{"compound": "Au₃TaS₃Te", "space_group": "R3m, No. 160", "method": "DFT-HSE06", "volume per atom [Å^3/atom]": 27.4}
{"compound": "Sc₆Zn₆SnPb₂", "space_group": "C2/m, No. 12", "method": "MACE-MPA-0 (machine-learned potential)", "volume per atom [Å^3/atom]": 20.1}
{"compound": "ZrScTi₂Ni₈In₄", "space_group": "I4/mmm, No. 139", "method": "PET-OMat-S (machine-learned potential)", "volume per atom [Å^3/atom]": 15.0}
{"compound": "Pt₅SSe₈Te", "space_group": "P3m1, No. 156", "method": "r²SCAN+D3(BJ)", "volume per atom [Å^3/atom]": 21.0}
{"compound": "PtVGeSi", "space_group": "P4mm, No. 99", "method": "PET-OMat-S (machine-learned potential)", "volume per atom [Å^3/atom]": 14.8}
{"compound": "Ta2TiSiC4", "space_group": "P3m1", "system": "+2% biaxial strain in the (10-10) plane", "method": "r²SCAN+SOC", "volume per atom [Å^3/atom]": 13.1}
{"compound": "Pb₄Sn₂Se₅Te", "space_group": "P3m1, No. 156", "method": "DFT (LDA)", "volume per atom [Å^3/atom]": 28.3}
{"compound": "Au3Cu4Si", "space_group": "P4/mmm", "method": "DFT-PBEsol", "volume per atom [Å^3/atom]": 13.8}